Computed values

r2SCAN+rVV10 run on unsupported (110) nanosheet comprising 8 cationic layers of orthorhombic Pca21-Hf0.5Zr0.5O2, polar axis along c, alternating Hf and Zr planes, 5 H2O adsorbed per 37 Å² surface cell on each side (remark: not checked against measurements) finished: mean cation Bader charge in cation layer 1 (counted from the surface, mean of both faces) = 2.70 e, mean cation Bader charge in cation layer 2 (counted from the surface, mean of both faces) = 2.67 e, mean cation Bader charge in cation layer 3 (counted from the surface, mean of both faces) = 2.67 e, mean cation Bader charge in cation layer 4 (counted from the surface, mean of both faces) = 2.67 e
r2SCAN+rVV10 run on unsupported (110) nanosheet comprising 3 cationic layers of orthorhombic Pca21-ZrO2, polar axis ∥ c, adsorbate-free (remark: not checked against measurements; the film left that phase as it relaxed, and what it became depends on the search) finished: mean cation Bader charge in cation layer 1 (counted from the surface, mean of both faces) = 2.59 e, mean cation Bader charge in cation layer 2 (counted from the surface, mean of both faces) = 2.64 e
r2SCAN+rVV10 run on isolated slab with 4 metal-atom layers built from bulk non-polar Pbcn HfO2 in the (001) orientation, hkl relative to a 4.9 Å × 5.7 Å × 5.2 Å cell, unpassivated (remark: not checked against measurements) finished: mean cation Bader charge in cation layer 1 (counted from the surface, mean of both faces) = 2.59 e, mean cation Bader charge in cation layer 2 (counted from the surface, mean of both faces) = 2.66 e